PBEsol predicts that Sb solute at the bcc Mo Σ5 (001) twist grain boundary (area per solute atom of 0.99 nm²) (remark: the same calculation in r2SCAN missed its lab check) has an impurity segregation energy from substitutional solution in bulk molybdenum, energetically most favourable site (negative if bound) of -0.74 eV.